Calculated properties

r2SCAN gives the P(O) defect in low quartz (SiO₂) (charge +1, C1 symmetry, atom: the defect's P, with 2 Si as neighbours) (remark: the ground state's spin is unsure) a Si–P–Si bond angle of 122 °.